First-principles data

- RbAg2Cl3 [Immm]: MACE-MPA-0+D3(BJ) (machine-learned potential) (remark: without LO-TO splitting) maximum zone-center phonon frequency (no LO-TO splitting) 216 cm-1
- MgHg2Zn2S5 [R3m], neutral O interstitial, 30-atom cell: HSE06 calculated largest E_g near the Fermi energy 1.744 eV, calculated gap between the highest occupied and lowest unoccupied levels 1.744 eV
- Al6CaCu6 [C2/m, No. 12]: HSEsol DOS near E_F (about ±0.4 eV) 0.225 states/eV per atom
- Ti6Ga2C [P-62m]: r2SCAN DOS near E_F (about ±0.4 eV) 0.765 states/eV per atom
- Al4Ir2NiRh [P4mm, No. 99], neutral Ir-on-Ni antisite defect (IrNi), 32-atom cell, from the pure elements: r2SCAN E_f -0.7 eV
- CoPd2 [Immm, No. 71], (110)-oriented surface, 10.9 Å film: rMS-RPBEl work function 4.7 eV
- Ba2Y2Ge2O [I4/mmm], (100) surface, 7.0 Å film: HISS calculated energy band gap 0.0 eV
- B2CoNi [Pm, No. 6]: optB88-vdW DOS near E_F (about ±0.4 eV) 0.478 states/eV per atom
- In3Mg4Pt4Zn [P-43m, No. 215]: PBEsol (remark: doubtful) energy of mixing ΔE_mix (reference states: MgPtIn and MgPtZn, both in space group F-43m) 12.32 meV per atom
- InPt2Y2 [P4/mbm, No. 127], (100)-oriented surface, 7.7 Å film: SCAN+rVV10 (remark: doubtful) DOS near E_F (about ±0.2 eV) 0.639 states/eV per atom
- cadmium(II) telluride (CdTe) [Pnma, No. 62], (001)-oriented surface, 15.3 Å film: HSE06 calculated energy band gap 1.9 eV [observed: bulk CdTe (F-43m): band gap 1.47 eV (direct)]
- AlCo2Ge [Fm-3m, No. 225], Ga at the Al position (GaAl), 1 in 8: r2SCAN length of lattice vector a 5.693 Å, average distance from the dopant site to its 8 nearest neighbors 2.461 Å, volume change per atom 0.238 %